## amorphous Al0.5In0.5O1.29N0.14 on GaN
dielectric-dependent PBE0 results
remark: a learned potential made the glass
calculated band gap of the dielectric: 3.414 eV

## Ta<sub>0.9</sub>Nb<sub>0.1</sub>O<sub>2.5</sub> on Si
dielectric-dependent PBE0 results
remark: a learned potential made the glass; this method failed its lab check
calculated band gap of the dielectric: 5.450 eV

## Sr<sub>0.8</sub>Zr<sub>0.2</sub>O<sub>0.87</sub>N<sub>0.22</sub> on Si<sub>3</sub>Ge
dielectric-dependent PBE0 results
remark: a learned potential made the glass; this method failed its lab check
calculated band gap of the dielectric: 2.909 eV

## Ti<sub>0.9</sub>B<sub>0.1</sub>O<sub>1.95</sub> on GaN
dielectric-dependent PBE0 results
remark: a learned potential made the glass
calculated band gap of the dielectric: 4.667 eV

## amorphous In0.6Ta0.4O1.9 on GaP
dielectric-dependent PBE0 results
remark: a learned potential made the glass; this method failed its lab check
calculated band gap of the dielectric: 4.389 eV

## amorphous La1O1.29N0.14 on GaN
dielectric-dependent PBE0 results
remark: a learned potential made the glass
calculated band gap of the dielectric: 3.918 eV

## Ga<sub>0.9</sub>Ca<sub>0.1</sub>O<sub>1.45</sub> on GaN
dielectric-dependent PBE0 results
remark: a learned potential made the glass
calculated band gap of the dielectric: 4.862 eV

## La<sub>0.7</sub>Ta<sub>0.3</sub>O<sub>1.54</sub>N<sub>0.17</sub> on GaN
dielectric-dependent PBE0 results
remark: a learned potential made the glass
calculated band gap of the dielectric: 5.058 eV

## amorphous B0.6Hf0.4O1.7 on 4H-SiC
dielectric-dependent PBE0 results
remark: a learned potential made the glass
calculated band gap of the dielectric: 7.887 eV

## amorphous Ga0.9Y0.1O1.29N0.14 on GaN
dielectric-dependent PBE0 results
remark: a learned potential made the glass
calculated band gap of the dielectric: 4.450 eV

## amorphous Zr0.8Lu0.2O1.9 on GaN
dielectric-dependent PBE0 results
remark: a learned potential made the glass
calculated band gap of the dielectric: 5.668 eV

## La<sub>0.7</sub>Sc<sub>0.3</sub>O<sub>1.5</sub> on InGaAs<sub>2</sub>
dielectric-dependent PBE0 results
remark: a learned potential made the glass; this method failed its lab check
calculated band gap of the dielectric: 5.173 eV

## Ta<sub>0.9</sub>Si<sub>0.1</sub>O<sub>2.45</sub> on InGaAs<sub>2</sub>
dielectric-dependent PBE0 results
remark: a learned potential made the glass; this method failed its lab check
calculated band gap of the dielectric: 5.788 eV

## Sc<sub>0.6</sub>B<sub>0.4</sub>O<sub>1.5</sub> on 4H-SiC
dielectric-dependent PBE0 results
remark: a learned potential made the glass
calculated band gap of the dielectric: 6.997 eV

## Si<sub>0.8</sub>B<sub>0.2</sub>O<sub>0.76</sub>N<sub>0.76</sub> on GaN
dielectric-dependent PBE0 results
remark: a learned potential made the glass
calculated band gap of the dielectric: 6.696 eV

## Sc<sub>0.8</sub>Al<sub>0.2</sub>O<sub>1.5</sub> on 4H-SiC
dielectric-dependent PBE0 results
remark: a learned potential made the glass
calculated band gap of the dielectric: 6.036 eV

## Zr<sub>0.4</sub>Ge<sub>0.6</sub>O<sub>2</sub> on GaN
dielectric-dependent PBE0 results
remark: a learned potential made the glass
calculated band gap of the dielectric: 6.334 eV

## YN<sub>0.14</sub>O<sub>1.29</sub> on WS<sub>2</sub> monolayer
dielectric-dependent PBE0 results
remark: a learned potential made the glass; this method failed its lab check
calculated band gap of the dielectric: 4.305 eV

## Ti<sub>0.6</sub>La<sub>0.4</sub>O<sub>1.31</sub>N<sub>0.33</sub> on 4H-SiC
dielectric-dependent PBE0 results
remark: a learned potential made the glass
calculated band gap of the dielectric: 4.024 eV

## amorphous P0.7Sc0.3O2.2 on InGaP2
dielectric-dependent PBE0 results
remark: a learned potential made the glass; this method failed its lab check
calculated band gap of the dielectric: 9.075 eV

## Sn<sub>2</sub>Ta<sub>2</sub>O<sub>9</sub> on GaN
dielectric-dependent PBE0 results
remark: a learned potential made the glass
calculated band gap of the dielectric: 4.575 eV

## amorphous Al0.7Ta0.3O1.54N0.17 on GaN
dielectric-dependent PBE0 results
remark: a learned potential made the glass
calculated band gap of the dielectric: 6.074 eV

## amorphous Mg0.9Sm0.1O1.05 on Si3Ge
dielectric-dependent PBE0 results
remark: a learned potential made the glass; this method failed its lab check; 4f levels left out
calculated band gap of the dielectric: 5.650 eV

## Si<sub>0.7</sub>Y<sub>0.3</sub>O<sub>1.85</sub> on GaN
dielectric-dependent PBE0 results
remark: a learned potential made the glass
calculated band gap of the dielectric: 7.812 eV